| Compound | Symmetry | Functional | Excess enthalpy over a mechanical mixture of P4/mmm LiGaO2 and P4/mmm LiAlO2 [meV per atom] | ω_max(Γ) of the simulation cell [cm-1] |
|---|---|---|---|---|
| Li3AlGa2O6 | C2/m | PBE+D3 | 4.085 | 713.4 |